Calculated properties

V3NiIr2Ga2Al in Amm2 was studied in DFT (r2SCAN), where its density of states at the Fermi energy including spin-orbit interaction equals 0.47 per eV per atom.
LaYPS in R3m was studied in DFT (r2SCAN), where its Y–P nearest-neighbor distance equals 2.81 Å, its Y–S nearest-neighbor distance equals 2.86 Å and its La–P nearest-neighbor distance equals 2.93 Å.
Within r2SCAN+rVV10, RbLaSiSe4 in P21 is found to have a Si–Se nearest-neighbor distance of 2.24 Å, a La–Se nearest-neighbor distance of 3.03 Å and a Rb–Se nearest-neighbor distance of 3.45 Å.
BaRhIrGa2 in P4/nmm was studied in DFT (r2SCAN), where its absorption cross section per unit volume of a small sphere in water from 400 to 700 nm equals 16 μm²/μm³ and its absorption cross section per unit volume of a small sphere in water from 700 to 1350 nm equals 4.9 μm²/μm³.
Within r2SCAN+U, Cs2UBr6Cl in R-3 is found to have an energy above the ground-state hull of 98 meV per atom and a density of 4.18 g/cm³.
Ca3CuGa3Ge2 in P-62m was studied in DFT (r2SCAN), where its unscreened plasma energy of the conduction electrons equals 3.40 eV, its smallest principal value of unscreened ħω_p equals 3.21 eV, its lowest plasmon energy ħω_pl equals 13.50 eV, its solar energy absorption of an opaque layer equals 42 %, its visible light transmission (VLT) through a 10 nm film equals 15 % and its energy width ΔE of the hyperbolic window equals 0.04 eV.
Sn5Te6 in R-3m was studied in r2SCAN+rVV10, where its electronic DOS at the Fermi energy equals 0.42 per eV per atom.
Within DFT (r2SCAN), FeNi15Sb4 in P4/mmm is found to have a cell volume per atom of 12 Å³ per atom.